{"compound": "Pb₃MgO₄", "space_group": "I4mm, #107", "system": "+2.25% (001) biaxial strain, out-of-plane dimension fixed", "method": "LDA", "remark": "doubtful", "hole mass (harmonic mean over directions) [m_e]": 5.997}
{"compound": "calcium titanate", "space_group": "Imma, #74", "system": "keeping the SrTiO₃ lattice", "method": "r²SCAN", "remark": "doubtful", "hole mass (harmonic mean over directions) [m_e]": 1.910}